DFT results

MgCdSe2 (space group R3m) / r2SCAN+rVV10 / formation enthalpy -1.08 eV/atom
6H-Ba₃CoSb₂O₉ / r2SCAN+U / single-axis rms displacement u_rms (Ba, 0 K) 0.038 angstrom / single-axis rms displacement u_rms (Co, 0 K) 0.040 angstrom / single-axis rms displacement u_rms (Sb, 0 K) 0.030 angstrom / single-axis rms displacement u_rms (O, 0 K) 0.062 angstrom
monoclinic Ag₂SiSe₃ (space group No. 14), mobile electrons / HSE06 + spin-orbit coupling / Seebeck coefficient α for a doping density of 1e+18/cm³ at 600 K -366 μV K⁻¹ / Seebeck coefficient α for a doping density of 1e+19/cm³ at 600 K -180 μV K⁻¹ / Seebeck coefficient α for a doping density of 1e+20/cm³ at 600 K -60 μV K⁻¹
rhombohedral MgCd₄Te₅ (space group No. 160) / r2SCAN+rVV10 and r2SCAN / largest squared electromechanical coupling factor for thickness-shear vibration 0.7 % / largest effective e31 of a substrate-clamped film 0.12 C/m² / largest energy harvesting figure of merit e31,f²/ε 0.2 GPa